Computed values

compound	theory	me* [m_e]
α-ferrous sulfate	r2SCAN+U	11.00